Simulation summary

As2SO2 (space group P1), P1 order with 44% unlike pairs; r2SCAN+D3(BJ); calculated bandgap energy 2.81 eV
tetragonal Sc₅In₄Ge (space group No. 123), (110) in-plane biaxial strain of +3%; LDA; density of states N(E) averaged over approximately EF ± 0.2 eV 1.147 states/eV per atom
orthorhombic Ru₄Cu (space group No. 71), (001) in-plane biaxial strain of +1.2%; r2SCAN; maximum first-shell Ru–neighbour separation r_max 2.737 angstrom; out-of-plane strain normal to (001) -0.869 %
monoclinic SrBiO₃ (space group No. 14), (010) in-plane biaxial strain of +3%; r2SCAN; maximum first-shell Bi–neighbour separation r_max 2.392 angstrom; out-of-plane strain normal to (010) -2.644 %